DFT results

r2SCAN meta-GGA gives the Y-Ag-Sn compound Y2AgSn (space group Amm2) an imaginary part of the interband dielectric function at 0.5 eV of 37, an imaginary part of the interband dielectric function at 0.75 eV of 22, an imaginary part of the interband dielectric function at 1 eV of 23, an imaginary part of the interband dielectric function at 1.25 eV of 25, an imaginary part of the interband dielectric function at 1.5 eV of 17 and an imaginary part of the interband dielectric function at 2 eV of 15.
r2SCAN meta-GGA gives the La-Pt-Ga compound La2Pt5Ga3 (space group Ibam) an imaginary part of the interband dielectric function at 3 eV of 12 and an imaginary part of the interband dielectric function at 5 eV of 7.8.
r2SCAN meta-GGA predicts that Y2Pd3AgSn4 (space group P-4m2) has an imaginary part of the interband dielectric function at 3 eV of 11 and an imaginary part of the interband dielectric function at 5 eV of 7.1.
r2SCAN meta-GGA predicts that the Ga-Al compound Ga3Al (space group Imm2) has an imaginary part of the interband dielectric function at 0.5 eV of 208, an imaginary part of the interband dielectric function at 0.75 eV of 134, an imaginary part of the interband dielectric function at 1 eV of 74, an imaginary part of the interband dielectric function at 1.25 eV of 36, an imaginary part of the interband dielectric function at 1.5 eV of 20 and an imaginary part of the interband dielectric function at 2 eV of 8.1.